Formula & System & Functional & Remark & Smallest bond length d(O–Ga) [Å] & Longest O–Ga bond length [Å] & O–Si bond length to the adsorbate [Å] \\
\hline
clean β-Ga$_2$O$_3$(010) slab & surface O atom (bonded to 2 Ga, and to Si of the adsorbate; 0.9 Å above the adsorbate-free surface's top heavy atom) beside reacted SiHMe3 (split into C3H9Si (on O) and H (on Ga)), coverage 0.73 per nm² & r2SCAN+rVV10 & the surface is metastable, as it has a lower form; other products may be lower & 1.92 & 1.97 & 1.70 \\